According to DFT-PBEsol, Cu4ZnCdGe2Se8 [Amm2] has an energy of mixing from Cu2ZnGeSe4 and Cu2CdGeSe4 in the Fmm2 structure of 3.172 meV/atom.